At the DFT-PBE level, double perovskite strontium magnesium tungstate (I4/m) (-3.6% biaxial strain in the (001) plane) shows an energy relative to the unstrained cell of 25.42 meV/atom and a mean in-plane stress, positive in tension of -9.047 GPa.

At the PET-OMAD-S+D3(BJ) (machine-learned potential) level, Si5C4Ge (I-4) (remark: without LO-TO splitting) shows a highest zone-center phonon frequency of 782 cm⁻¹.

At the DFT-PBEsol level, CrNbN2 (P4/mmm) shows a net magnetic moment of 0.57 μB per atom.

According to HSE03, Ge3Si (R-3m) (+4.5% shear strain between [11-20] and [1-100]) has a calculated band gap of 0.32 eV.